Calculated properties

An ordered monolayer of the carboxylic acid C11H5F17O2 (R-COOH → RCOO* + ½ H2, R = 1H,1H,2H,2H-perfluorodecyl) on bare Cu(110) (2.79 molecules per nm², 1 per cell) was studied in BEEF-vdW on rev-vdW-DF2 geometries (remark: not checked against measurements), where its Φ_bare equals 4.66 eV.
Within r2SCAN+rVV10, a free-standing (110) slab of zinc blende (F-43m) GaN, 10 cation layers thick (6 H2O adsorbed per side per 57 Å², (2×2) surface unit cell, indices of the 4.5 × 4.5 × 4.5 Å bulk cell) (remark: not checked against measurements; some molecules are loosely bound and turn easily; sensitive to the arrangement of H; the k-mesh can miss a band edge) is found to have a VBM depth below the mean vacuum level of the two faces of 5.24 eV, a χ (mean of both faces) of 2.87 eV and a calculated bandgap energy (counting any surface states) of 2.4 eV.
The band of the Ge-H stretch of GeH bonded to three Si (one mode per cell) at the reacting site after the step H2O(g) → OH* + H* (at the two atoms of one dimer (bare Si and bare Ge)) on bare Si(001)-2×1 (2.4 nm² surface cell) was studied in r2SCAN+rVV10 (remark: the product may have lower forms), where its harmonic frequency equals 2079 cm⁻¹, its fundamental frequency in the Morse oscillator model equals 2000 cm⁻¹ and its harmonic frequency with H replaced by D equals 1480 cm⁻¹.
Within r2SCAN on HSE06 geometries, ruthenium on the aluminum site in wurtzite AlN (charge +2, spin 1/2, about Cs symmetry, nucleus: N with 1 Ru at 1.89 Å and 3 Al at 1.95 to 1.97 Å, 1.89 Å from the atom with the most spin, mean of 2 alike) is found to have a ¹⁴N nuclear quadrupole coupling constant of 2.32 MHz and a Voronoi atomic spin population ρ of 0.043 electrons.
an O vacancy with added H near the interface of orthorhombic Hf0.5Zr0.5O2(100) on amorphous Al2O3 (0.0 Å into the amorphous Al2O3 from interface 1) was studied in DFT-r2SCAN (remark: one site in one model; not checked against measurements), where its binding energy of H relative to a free H atom (positive if bound), charge state +1 before and after binding equals 3.58 eV, its binding energy of H relative to a free H atom (positive if bound), charge state 0 before and after binding equals 3.00 eV, its binding energy of H relative to a free H atom (positive if bound), charge state -1 before and after binding equals 3.22 eV and its binding energy (positive if bound) relative to a free H atom (Fermi level at the CBM of orthorhombic Hf0.5Zr0.5O2) equals 3.18 eV.
An O vacancy with added 2 F (charge 0; 0.9 Å into the amorphous SiO2 from the interface at the Ga face (0001) of GaN; nearest its centre are F at 1.1 Å, F at 1.5 Å and Si at 2.0 Å) in a stack of SiO2/GaN (polar faces) was studied in PBEsol on HSE06 geometries (remark: atoms' shifts narrowly missed their lab check; one small model of the interface), where its initial-state shift in the 2p binding energy of one silicon atom caused by the defect centered 2.0 Å away equals 0.64 eV, its initial-state shift in the 2p binding energy of one gallium atom caused by the defect centered 2.2 Å away equals -0.91 eV, its initial-state shift in the 1s binding energy of one oxygen atom caused by the defect centered 2.5 Å away equals 0.22 eV, its initial-state shift in the 1s binding energy of one nitrogen atom caused by the defect centered 2.5 Å away equals 0.41 eV, its initial-state shift in the 2p binding energy of one gallium atom caused by the defect centered 2.5 Å away equals 0.28 eV and its initial-state shift in the 1s binding energy of one oxygen atom caused by the defect centered 2.6 Å away equals 0.32 eV.
Within RPBE on rescaled PBEsol geometries, the (11 -1 1) surface of Co (Fm-3m) (unreconstructed, vicinal to (100)) (remark: not checked against measurements) is found to have a surface formation energy of 2.3 J/m2.
A Ga atom (bonded to 4 O; 3.51 Å from the defect) at interstitial H (charge -1; as a hydroxyl; nearest metals Zn at 2.3 Å, Ga at 2.5 Å, Ga at 3.1 Å, Zn at 3.4 Å and Ga at 3.4 Å) in amorphous gallium zinc oxide with an atomic Ga:Zn ratio of 2:1 was studied in HSE06 on r2SCAN geometries (remark: such values missed their lab check; a learned potential made the glass; metals trap two of the electrons), where its ⁷¹Ga QCC (C_Q) equals 17.1 MHz.
Within r2SCAN+rVV10 on rev-vdW-DF2 geometries, an ordered monolayer of the phosphonic acid C12H27O3P (R-PO(OH)2 → RPO3* + H2, R = dodecyl) on bare Ir(111) surface (1-molecule cell, 5.24 molecules/nm²) (remark: not checked against measurements) is found to have a Φ_bare of 5.64 eV.
Hafnium on the zirconium site complexed with gallium on the zirconium site in baddeleyite (ZrO2) (charge 0, spin 1/2, about C1 symmetry, nucleus: Zr with 7 O at 2.03 to 2.28 Å, 2.28 Å from the atom with the most spin) was studied in DD-PBE0 on HSE06 geometries (remark: a lower, rearranged state exists; the isotropic part is numerically unsure by about 3 MHz; the isotropic part lacks core polarization), where its isotropic hyperfine parameter a for zirconium-91 equals 9.21 MHz.
Within r2SCAN on HSE06 geometries, sulfur on the oxygen site in beta-Ga2O3 (charge +1, spin 1/2, on the O site with 3 Ga at a mean 1.91 Å, about C1 symmetry, nucleus: Ga with 5 O at 1.92 to 2.12 Å and 1 S at 2.32 Å, 2.32 Å from the atom with the most spin) (remark: this charge is never the stable one; the isotropic part lacks core polarization; in a test radical the isotropic part was over 25% off the all-electron value) is found to have an isotropic hf interaction constant a of ⁶⁹Ga of -39.0 MHz and a ⁶⁹Ga anisotropic hyperfine parameter b (A∥ = a + 2b) of -0.66 MHz.
hexagonal TiSi2 (P6222) (C40-type structure, fully relaxed shear deformation in the (0001)[-12-10] system) was studied in RPBE (remark: not checked against measurements; in r2SCAN an instability sets in before the peak), where its γ_eng at τ_peak equals 26.7 %.
An oxygen vacancy complexed with lanthanum on the hafnium site in zircon-type HfSiO4 (charge -2, spin 1/2, about Cs symmetry, nucleus: Hf with 8 O at 2.09 to 2.35 Å, 3.54 Å from the atom with the most spin) was studied in r2SCAN on HSE06 geometries (remark: hardly checked against measurements for such a metal; the orbital term is left out, and may be large; the isotropic part lacks core polarization), where its ¹⁷⁷Hf isotropic hyperfine parameter a_iso equals 10.5 MHz and its ¹⁷⁷Hf anisotropic hyperfine parameter b (A∥ = a + 2b) equals -0.33 MHz.
A Hf atom (in Cl2Hf; bonded to 2 Cl, and to 5 Ti of the surface) of reacted HfCl4 (split into Cl2Hf (on Ti) and 2 × Cl (on Ti)) on clean Ti(0001) surface (areal coverage of 0.84 per square nanometer) was studied in r2SCAN on r2SCAN+rVV10 geometries (remark: other products may be lower), where its initial-state Bader charge of Hf (no core hole) equals 0.38 e, its QTAIM charge of Hf in the presence of the core hole, including the hole's charge equals -0.10 e and its ΔN_Bader of the adsorbate (core-hole state minus ground state, overestimates charge transfer) equals 1.42.
Within HSE06 on r2SCAN geometries, an O atom (neighbours Ga at 1.85 Å (which has 4 O), Zn at 2.23 Å (5 O), In at 2.23 Å (3 O), In at 2.25 Å (5 O); 4.51 Å from the defect) at an O vacancy holding one H (charge 0; as H on metal; the missing O was bonded to 1 In and 3 Zn; nearest metals Zn at 1.9 Å, Zn at 2.1 Å, Zn at 2.3 Å, In at 2.5 Å and Ga at 3.7 Å) in amorphous InGaZnO4 generated with a cooling rate of 270 K/ps (remark: a learned potential made the glass; the structure isn't a minimum in HSE06; this form is never the stable one in HSE06) is found to have a s-like net spin within the atom's PAW radius of 0.012 electrons and a p component of the local spin magnetization in the PAW sphere of 0.074 electrons.
Within transition-state theory on rev-vdW-DF2//r2SCAN+rVV10, the reaction (O)2Zr(C5H5)(NMe2)* + H2O → (O)2Zr(C5H5)(OH)* + HNMe2 (co-reactant's ligand exchange; following O-H* + ZrCp(NMe2)3 → O-Zr(C5H5)(NMe2)2* + HNMe2 and then O-H* + O-Zr(C5H5)(NMe2)2* → (O)2Zr(C5H5)(NMe2)* + HNMe2; the grafted Zr is bonded to two O of the surface) on OH-terminated amorphous SiO2 (4.1 OH nm⁻²) (cell area 1.45 nm²) (remark: r2SCAN+rVV10 missed its lab check on barriers; a higher saddle may lie on the way; one patch of a glass that a learned potential made; the reference surface relaxed to a lower form) is found to have a base-10 log of the elementary-step rate constant, in s⁻¹, from the adsorbed initial state at 300 °C of 6.0 and a base-10 log of the elementary-step rate constant, in s⁻¹, from the adsorbed initial state at 400 °C of 6.7.
Within r2SCAN+rVV10, ferroelectric orthorhombic (Pca2_1) ZrO2 with 1.56% uncompensated oxygen vacancies (per O site) (epitaxially constrained to the polar phase's +2% biaxially strained (111) plane, in its own most stable orientation, Zr32O63 cell) is found to have a cell volume divided by the number of cation sites of 34.62 Å3 and an average in-plane normal stress, (σ_1 + σ_2)/2, tension positive of 6.2 GPa.
Within RPBE//rev-vdW-DF2, Rh(acac)(cod) adsorbed on Rh(211) precovered with 7.9 O per nm² (1.78 nm² cell, acac: acetylacetonate, cod: 1,5-cyclooctadiene) (remark: the same calculation in rev-vdW-DF2 missed its lab check on clean surfaces; the surface itself rearranges; the clean surface was searched harder than the layer; it binds differently on the clean surface) is found to have a change in E_ads with respect to the pristine surface (positive = less strongly bound) of 0.59 eV.
Within DFT-HSE06, tungsten on the hafnium site complexed with gallium on the hafnium site in ordered Hf0.5Zr0.5O2 (Pc) (atomically ordered alloy, global-minimum geometry for each charge state q) (remark: the supercell may bias an open shell's anisotropy; not checked against measurements) is found to have an algebraically smallest eigenvalue of P_ij, the elastic dipole tensor, in the -1 charge state with E_F at the valence-band edge (positive if the crystal expands) of -6.2 eV, an intermediate principal component of the defect elastic dipole in charge state -1, Fermi energy at the valence-band maximum, positive for a defect that expands the host of -5.7 eV and a highest elastic dipole principal value for the defect with charge -1, Fermi level at the top of the valence band (expansion positive) of -0.8 eV.
a Ga vacancy near the interface of HfO2 on GaN(0001) (1.6 Å into the GaN from interface 2, the N face, (000-1), of GaN against HfO2, at a site bonded to 4 N) was studied in HISS (remark: one site in one model; a metastable level in HSE06; the defect moves or rebonds away from this site; includes a wider rearrangement of the stack; not converged with the cell's size; the same calculation in HSE06 missed its lab check), where its defect transition level (+4/+3) above E_V of GaN equals 1.60 eV.
Within r2SCAN on r2SCAN+rVV10 geometries, a free-standing (010) film of 6 cation layers cut from polar orthorhombic (Pca21) ZrO2 (polar axis c, 2×1 cell, bare, doped with 2 Al for Zr and 1 O vacancy per 54 Å² cell, dopants in the outermost cation layer) (remark: the same calculation in r2SCAN+rVV10 missed its lab check; the doped film is only metastable with the dopants in the middle; includes a rearrangement of a face with the dopants in the middle) is found to have a segregation energy E_seg relative to the slab centre (negative = favourable) of -0.427 eV per Al.
Within PBEsol on r2SCAN+rVV10 geometries, a ferroelectric Pca2_1 HfO2(001) film sandwiched between W(110) electrodes under short-circuit conditions (8 cation planes thick, bcc W strained to fit the film, abrupt single-domain model, polarization counted from cubic fluorite, with 1 O removed for each outermost cation at its top interface, at the top electrode) (remark: the same calculation in r2SCAN+rVV10 missed its lab check; includes any change in the interface's bonding) is found to have a change in electron Schottky barrier height on polarization reversal (P away from minus toward the electrode) of 0.86 eV.
Within optB86b-vdW on r2SCAN geometries, Ni migration by the interstitial mechanism in Hf (P63/mmc) (remark: the same calculation in r2SCAN missed its lab check; a lower path may be missing) is found to have a highest saddle-point energy relative to the substitutional solute of 1.12 eV.
Within r2SCAN+rVV10 on rescaled r2SCAN geometries, Cl trapped at a vacancy of B in NbB2 (P6/mmm) (Cl next to 1 B, including the vacancy's formation, Cl taken from Cl2 gas, removed B referred to the pure element) (remark: not checked against measurements; the real crystal is probably full of vacancies, unlike this ideal one) is found to have an energy of solution ΔE_sol (ZPE not included) of 7.97 eV and a solution energy with zero-point vibrational energy (ZPVE) evaluated at the r2SCAN level of 8.01 eV.
The reaction Si-H + HBr → Si-Br + H2 of one molecule with one Si-H bond in hydrogenated a-SiCN containing 21 atom % H (Si46N32C26H28 supercell) (at the bond with the most stable TS found) was studied in r2SCAN+rVV10 (remark: barely checked against measurements; the glass is a bond-switching model; this glass's gap and easiest reactions may be those of defects; probably about 0.2 eV too low, to judge by coupled cluster on molecules; the molecule may have easier ways to react), where its reaction barrier measured from the molecule's most stable state beside the bond equals 0.56 eV.
ZnO:Ti (P63mc, [Ti] = 2.6×10²¹ cm⁻³, 6.25% of Zn sites) (periodic array of neutral dopants, undoped r2SCAN lattice, site symmetry m, no SOC) was studied in LAK on r2SCAN geometries (remark: not checked against measurements; another form is close in energy, and other methods may prefer it), where its root-mean-square matrix element for electron scattering by dopants, multiplied by the cell volume, at wavevector transfer 0.60 Å⁻¹ and 1.05 eV from the band edge equals 18 eV Å³.
Within HISS + transition-state theory with a kT/h prefactor, a Si dangling bond back-bonded to three C atoms near the SiO2/4H-SiC(11-20) interface (0.8 Å into the 4H-SiC from interface 1, total charge 0, reaction: Si-H + H′2 → Si-H′ + HH′) (remark: one path at one site in one model; an end point may not be fully relaxed; the products have a lower arrangement; the same calculation in HSE06 missed its lab check) is found to have a log10 of the backward rate constant in s⁻¹, including ZPE correction, at 125 °C of -21.1 and a log10 of the backward rate constant in s⁻¹, including ZPE correction, at 400 °C of -7.0.
An N atom (bonded to 3 Ga at 1.83 to 1.85 Å; 2.2 Å from the defect's centre; 1.3 Å into the GaN from the interface at the Ga face (0001) of GaN) at a Ga vacancy (charge -3; 3.4 Å into the GaN from the interface at the Ga face (0001) of GaN) in a stack of Al2O3/GaN(0001) was studied in DFT-HSE06 (remark: one small model of the interface; the glass has partly ordered; includes a wider rearrangement of the stack), where its nitrogen partial atomic charge (IAO scheme, ground state) equals -0.91 e.
a (111) superlattice of rock-salt MgO and CaO (2 and 2 cation planes in turn, stress-free, space group R-3m) was studied in r2SCAN+rVV10 (remark: not checked against measurements), where its effective number of neighbours coordinating calcium equals 6, its maximum Ca displacement from the ideal position equals 0.13 Å and its maximum O displacement from the ideal position equals 0.25 Å.
Within ωB97M-V/SMD//B3LYP-D4, F⁻/NH4⁺ attack on the Si–N bond of Si(OSiH3)(NH2)2–NHSiH3 (SiON cluster model) in water (microsolvated by 3 additional H2O, c(preassociated etchant) = 1 mol/L, associative path) (remark: this method missed its lab check) is found to have a relative free energy of the product complex (PC) at 25 °C, with the sum of the isolated reactants set to zero of -41.2 kJ mol⁻¹.
joint attack of aqueous HF and H3O⁺ on cluster-modeled low-k organosilicate (Si(OSiH3)2(OH)-CH3) with Si-C bond rupture (microsolvated by 3 additional H2O, c(preassociated etchant) = 1 mol/L, associative path) was studied in ωB97M-V/C-PCM//B3LYP-D4 (remark: this method missed its lab check), where its free energy of the pre-reaction complex with respect to the isolated reactants at 25 °C equals 24.0 kJ mol⁻¹, its ΔG(separated reactants → TS1) for Si-F formation with 3 H transfers at 25 °C equals 72.7 kJ mol⁻¹, its ΔG(INT) vs. separated reactants (adduct, 25 °C) equals 41.6 kJ mol⁻¹, its Gibbs free energy change from the separate reactants to transition state 2 (Si–C bond rupture with 2 H transfers) at 25 °C equals 164.9 kJ mol⁻¹ and its relative free energy of the product complex (PC) at 25 °C, with the sum of the isolated reactants set to zero equals -80.7 kJ mol⁻¹.
An In atom (bonded to 1 H at 1.92 Å and 5 O at 2.06 to 2.40 Å; bonded to the added H; 6.3 Å into the amorphous InGaZnO4 from the interface) at an O vacancy with added 2 H (charge +2; 6.8 Å into the amorphous InGaZnO4 from the interface) in a stack of amorphous InGaZnO4 capped with amorphous Al2O3 was studied in HSE06 ΔSCF (remark: atoms' shifts narrowly missed their lab check; one small model of the interface; includes a wider rearrangement of the stack; atoms move off their sites), where its ΔE_B(In 3d) referenced to the average line position inside the a-InGaZnO4 layer without the defect equals 0.90 eV.